Simulation summary

amorphous InGaZnO₄ (a-InGaZnO₄), Ga atom (bonded to 4 O; 3.67 Å from the defect) at an O vacancy with one H 2.2 Å away (charge -1; as H on metal; the missing O was bonded to 1 In, 1 Ga and 1 Zn; the metals nearest to the vacant site are In at 1.6 Å, Ga at 1.7 Å, Zn at 2.5 Å, Zn at 2.7 Å and Ga at 3.7 Å) | LAK on r²SCAN geometries (remark: such values missed their lab check; a learned potential made the glass; metals trap two of the electrons, and in HSE06 such forms are almost never as stable as charge +1) | ⁷¹Ga quadrupolar coupling constant C_Q -13.2 MHz
added Ir atom in a-Ta₂O₅, in charge state +3, mean value across supercells | DD-PBE0 on r²SCAN geometries (remark: not checked against measurements; a learned potential made the glass; may be too low, as a lower state was found) | activation barrier for moving 10 Å from the ground-state site 2.84 eV
zinc-blende InP (No. 216), nearest-neighbor P_In–P_In pair, charge 0, C1 symmetry, local vibrational mode: the 3rd highest of 15 found about its light atoms | PBEsol at r²SCAN's lattice (remark: further local modes may be missing) | ω_harm (64-site cell, 1 k-point) 357 cm⁻¹
reaction HfCpCl3* + SiH3* → HfCpCl2* + SiH3Cl* on Si-terminated HfSi(210) (axes b < c < a) | rev-vdW-DF2 | Hf-Cl separation at the saddle point for the dissociating bond 4.52 Å | TS Cl···Si distance (bond formation) 2.71 Å | modulus of the imaginary harmonic frequency of the transition structure on a rigid slab 112 cm⁻¹ | q_Bader(ads) at the TS -1.14 e | ZPE(TS) − ZPE(reactant state) -0.04 eV
bare Ru(0001) surface, C atom (bonded to H and 2 C; one of 2 alike) of intact adsorbed aniline, adsorbed at an areal density of 0.99/nm² | r²SCAN ΔSCF on r²SCAN+rVV10 geometries (remark: not checked against measurements) | core-level C 1s binding-energy shift (relative to C bonded to H and 2 C in gaseous aniline, C-C 1.39 Å, the higher in binding energy of 2 such, after adding the adsorbate-free surface's work function) -0.37 eV | initial-state part of the C 1s shift (relative to C bonded to H and 2 C in gaseous aniline, C-C 1.39 Å, the higher in binding energy of 2 such, after adding the adsorbate-free surface's work function) 2.72 eV | final-state (screening) part of the C 1s shift (relative to C bonded to H and 2 C in gaseous aniline, C-C 1.39 Å, the higher in binding energy of 2 such, after adding the adsorbate-free surface's work function) -3.09 eV
Ni (Fm-3m), free-standing 0.56 nm diameter [111] nanowire, 14 atoms per repeat, 300 K, current along the wire | RPBE on rescaled PBEsol geometries (remark: not checked against measurements; a lower magnetic state may have been missed) | conductance in the ballistic limit 2.17 G₀ | conductance per unit cross-section in the ballistic limit 0.660 ×10¹⁵ S/m² | ballistic conductance per unit area relative to bulk 0.398 | electrical conductivity normalized to the bulk value for the same constant relaxation time 0.255 | ratio of majority-spin to total ballistic conductance 27 %
ZnO(101̄0) (wurtzite, clean surface), O atom (bonded to Mo) of intact adsorbed MoO2Cl2, adsorbed at an areal density of 0.75/nm² | r²SCAN ΔSCF on r²SCAN+rVV10 geometries (remark: its lab check passed, but had no case like this; partly dissociated, with a bond stretched by over 18%; at best metastable, as a reacted form is lower) | initial-state O 1s chemical shift referenced to the substrate signal 1.16 eV
initially bare amorphous HfO2, then modified (O replaced by 2 Cl: 7.5 per nm²), recoil ejection of HfCl4 from the surface, kick along the outward normal to the group HfCl4 as a whole with ligands that it shared with its neighbours, which has 2 Hf-Cl and 1 Cl-Hf bonds to the surface and whose Hf lies 1.39 Å below the highest atom, 1.19 nm² cell at 0 K | r²SCAN molecular dynamics (remark: not checked against measurements; it probably comes clear as an ion, and the cost of making it neutral is counted; a learned potential made the glass; the threshold for a recoil of one of its atoms alone could be quite different) | threshold recoil energy Eth 5.61 eV | ratio of threshold recoil energy to frozen-atom removal energy 1.46